* h-BN, complex of boron-site beryllium and boron-site beryllium, at the measured lattice, charge +1, spin 3/2, about C1 symmetry, nucleus: B with 3 N at 1.43 to 1.45 Å, 1.43 Å from the atom with the most spin: r2SCAN on HSE06 geometries (remark: in a test radical the isotropic part was over 25% off the all-electron value) isotropic ¹¹B hyperfine coupling constant -9.99 MHz, A<sub>dip</sub>(¹¹B) (A∥ = A<sub>iso</sub> + 2A_dip) 1.32 MHz